crystal	system	method	remark	result
low-cristobalite SiO2 (101) facet terminated by single silanols at 4.9/nm²	O atom (in Cl3HHfInO2; bonded to H and In; accepting an H bond from O) of the adsorbed product of the step In-O-H* + HfCl4 → In-O-HfCl3* + HCl (earlier: InMe3 binds at O-H and loses Me as CH4, then H2O replaces the grafted group's Me with OH, releasing CH4 (twice)), surface coverage 0.61 nm⁻²	PBEsol ΔSCF on r2SCAN+rVV10 geometries	its lab check passed, but had no case like this; the product may have lower forms	core-level O 1s binding energy (from the vacuum level of the adsorbate-free surface, calibrated to one measured line) 537.79 eV; core-level O 1s binding-energy shift (relative to the substrate's own line) -0.15 eV
(-111)-oriented monoclinic HfO2 after surface hydroxylation (2.3 × 10¹⁴ terminal and 2.3 × 10¹⁴ bridging OH groups/cm²)	surface O atom (bonded to 3 Hf, and to Mo of the adsorbate; 1.5 Å below the adsorbate-free surface's top heavy atom) beside the adsorbed product of the step O-MoO2Cl* + H2O → O-MoO2(OH)* + HCl (earlier: MoO2Cl2 binds at O-H and loses Cl as HCl), surface coverage 0.76 nm⁻²	r2SCAN ΔSCF on r2SCAN+rVV10 geometries	its lab check passed, but had no case like this; the product may have lower forms	core-level O 1s binding energy (from the vacuum level of the adsorbate-free surface, calibrated to one measured line) 535.25 eV; core-level O 1s binding-energy shift (relative to the substrate's own line) 0.05 eV; initial-state part of the O 1s shift (relative to the substrate's own line) -0.03 eV; final-state (screening) part of the O 1s shift (relative to the substrate's own line) 0.08 eV